DFT results

Task: estimate the r²SCAN on HSE06 geometries result for Au replacing Al (AuAl) in wurtzite aluminum nitride (charge 0, spin 1, about C1 symmetry, nucleus: N with 3 Al at 1.87 to 1.88 Å and 1 Au at 2.17 Å, 2.17 Å from the atom with the most spin) (remark: in a test radical the isotropic part was over 25% off the all-electron value).
Answer: isotropic hyperfine parameter A_iso of ¹⁴N 16.4 MHz and axial part b of the ¹⁴N hyperfine interaction (A∥ = a_iso + 2b) 8.53 MHz

Q: What does DD-PBE0 on HSE06 geometries give for N replacing O next to N replacing O (NO–NO) in cassiterite (tin dioxide) (charge +2, spin 1, about C1 symmetry, nucleus: N with 1 N at 1.28 Å and 2 Sn at 2.12 to 2.34 Å, part of the defect and with the most spin)?
A: The isotropic hyperfine parameter A_iso of ¹⁴N is 16.8 MHz, the axial part b of the ¹⁴N hyperfine interaction (A∥ = a_iso + 2b) is -12.0 MHz and the spin density integrated over the atom's Voronoi cell is 0.882 electrons.

Task: estimate the r²SCAN on HSE06 geometries result for interstitial Rh (Rh_i) in β-silicon nitride (charge -2, spin 1/2, about C3h symmetry, nucleus: N with 3 Si at 1.73 to 1.74 Å, 5.43 Å from the atom with the most spin, mean of 6 alike) (remark: this charge is never the stable one; in a test radical the isotropic part was over 25% off the all-electron value).
Answer: isotropic hyperfine parameter A_iso of ¹⁴N 1.76 MHz and axial part b of the ¹⁴N hyperfine interaction (A∥ = a_iso + 2b) 0.08 MHz

Task: estimate the r²SCAN on HSE06 geometries result for O on N's site next to a vacancy of B in BN (space group F-43m) (charge -1, spin 1/2, about Cs symmetry, nucleus: N with 3 B at 1.51 to 1.52 Å, with the most spin) (remark: in a test radical the isotropic part was over 25% off the all-electron value).
Answer: isotropic hyperfine parameter A_iso of ¹⁴N 63.6 MHz and axial part b of the ¹⁴N hyperfine interaction (A∥ = a_iso + 2b) 30.8 MHz